We ran r²SCAN+U on LiCr₂O₄ (Pmn2₁) and found that its net spin moment is 0.7 μB/atom.

We ran r2SCAN meta-GGA on LiYAuGe2 (I-4m2) and found that its net spin moment is 0.0 μB/atom.

We ran r²SCAN+rVV10 on Si4O7(OH)2 (P21) and found that its net spin moment is 0.0 μB/atom.

We ran HSE06 hybrid DFT on LaMnSiN₃ (Cm) and found that its net spin moment is 0.0 μB/atom.

When Hf₃Ge₂B₄ (P3̄m1) is calculated with DFT (PBE), the net spin moment is 0.0 μB/atom.

We ran DFT (PBE) on BaRu₄B₄ (P4₂/n) and found that its net spin moment is 0.0 μB/atom.

When CaLa2NiO6 (P21/c) is calculated with r²SCAN+U, the net spin moment is 0.0 μB/atom.

When Ag2SrSiS4 (I-42m) is calculated with r2SCAN meta-GGA, the net spin moment is 0.0 μB/atom.